| formula | symmetry | system | theory | remark | result |
|---|---|---|---|---|---|
| Cr4NbTa | F-43m | - | vdW-DF-C09 | - | average DOS within approximately ±0.2 eV of the Fermi level 1.014 states/eV per atom |
| TiSnS2Se2 | - | sheet, on the lattice of HfSnS2Se2 | LDA | - | average DOS within approximately ±0.2 eV of the Fermi level 0.306 states/eV per atom |
| α-CrO4Sr2 | - | 6 GPa | r2SCAN+rVV10 | - | average DOS within approximately ±0.2 eV of the Fermi level 0.364 states/eV per atom; spin polarization near the Fermi level 100 %; maximum atom-resolved spin moment 1.957 Bohr magnetons |
| HfMoSe3Te | P3m1 | +3% equibiaxial strain in (0001) | GGA-PBE | - | average DOS within approximately ±0.2 eV of the Fermi level 0.324 states/eV per atom |
| HfTa2Nb2C5 | Cm | +1.6% biaxial strain in the (001) plane, other dimensions held | GGA-PBEsol | - | average DOS within approximately ±0.2 eV of the Fermi level 0.325 states/eV per atom; mean biaxial stress (tension positive) 11.64 GPa |
| SSb2 | P4/nmm | in the Sb2Se lattice | r2SCAN+rVV10 | - | average DOS within approximately ±0.2 eV of the Fermi level 0.494 states/eV per atom |
| YC2 | P6/mmm | - | rSCAN | - | average DOS within approximately ±0.2 eV of the Fermi level 0.422 states/eV per atom |
| HfN5NbTi3 | I4mm | - | GGA-PBEsol | - | average DOS within approximately ±0.2 eV of the Fermi level 0.362 states/eV per atom |
| antiperovskite Mn3NPd | - | - | LDA | not the ground state | average DOS within approximately ±0.2 eV of the Fermi level 1.091 states/eV per atom; spin polarization near the Fermi level 3.91 %; maximum atom-resolved spin moment 2.515 Bohr magnetons |
| Co3Ge2Nb3Si | P-62m | -3% equibiaxial strain in (10-10) | r²SCAN | - | average DOS within approximately ±0.2 eV of the Fermi level 0.620 states/eV per atom; spin polarization near the Fermi level 17.56 %; maximum atom-resolved spin moment 0.806 Bohr magnetons |
| HfN5Ti4 | I4/m | -1.5% equibiaxial strain in (100) | rev-vdW-DF2 | - | average DOS within approximately ±0.2 eV of the Fermi level 0.441 states/eV per atom |
| Au | Im-3m | - | GGA-PBE | - | average DOS within approximately ±0.2 eV of the Fermi level 0.295 states/eV per atom; avg. Fermi velocity v_F 13.68 10⁵ m/s; stiffness matrix element C11 131.6 GPa; stiffness matrix element C12 141.2 GPa; stiffness matrix element C44 55.93 GPa |
| α-Y | - | +1.5% strain along [11-20], no Poisson relaxation | LDA (VWN) | - | average DOS within approximately ±0.2 eV of the Fermi level 2.018 states/eV per atom; avg. Fermi velocity v_F 2.557 10⁵ m/s |
| CSiTaV | R3m | +2% strain along [0001], no Poisson relaxation | LAK | - | average DOS within approximately ±0.2 eV of the Fermi level 0.878 states/eV per atom; avg. Fermi velocity v_F 3.507 10⁵ m/s |
| Cd3S2Te | P-3m1 | - | GGA-PBE | - | average DOS within approximately ±0.2 eV of the Fermi level 0.185 states/eV per atom |
| Pt3SSe5 | P3m1 | under uniaxial strain of -1.5% in the [11-20] direction | r2SCAN+rVV10 | - | average DOS within approximately ±0.2 eV of the Fermi level 0.169 states/eV per atom |